Computed values

At the r²SCAN level, PtFe<sub>4</sub> (I4/m) shows a bulk modulus K of 197 GPa.
At the r²SCAN level, InAc<sub>2</sub>Te (Fm-3m) shows a V/N of 35.0 A^3/atom.
At the r²SCAN level, Li2ZnSnSe4 (Pc) shows a calculated bandgap of 2.07 eV. In experiments on it, the band gap is 1.87 eV (monoclinic).
At the r²SCAN level, the In<sub>3</sub>Pd<sub>2</sub>Mg(3 1 0) surface (Cmcm) shows a surface energy σ of 0.98 J m⁻².
At the r²SCAN level, CsScS2 (P63/mmc) shows a net magnetization of 0.00 μB per atom.
According to r²SCAN, NiSmSi<sub>3</sub> (Cmmm) has a rigidity modulus of 93 GPa and a Young's modulus of elasticity of 223 GPa.
At the r²SCAN+rVV10 level, Sb2TeSe2 (R-3m) shows a calculated bandgap of 0.47 eV.
According to r²SCAN, the Ti<sub>5</sub>Sb<sub>3</sub>(10-10) surface (P6<sub>3</sub>/mcm) has a surface energy σ of 1.17 J m⁻².
At the r²SCAN+rVV10 level, copper cadmium germanium sulfide (Pc) shows a D<sub>calc</sub> of 4.67 g/cm^3, an E<sub>hull</sub> (compound itself excluded from the hull) of 9 meV atom⁻¹ and a cohesive energy of 3.75 eV atom⁻¹. Measurements on Cu2CdGeS4 (orthorhombic, Pmn21) find a density of 4.6 g/cm³ (from X-ray cell).
At the HSE06 level, Zn<sub>2</sub>SrP<sub>2</sub> (P-3m1) shows an enthalpy of formation of -0.81 eV atom⁻¹.
At the r²SCAN+rVV10 level, Sc3RuSi3 (Pnma) shows an enthalpy of formation of -0.93 eV atom⁻¹.
At the r²SCAN+rVV10 level, In5Te3 (Cmcm) shows a D<sub>calc</sub> of 6.71 g/cm^3, an E<sub>hull</sub> (compound itself excluded from the hull) of 114 meV atom⁻¹, a cohesive energy of 2.81 eV atom⁻¹ and a total DOS at the Fermi energy of 0.32 per eV per atom.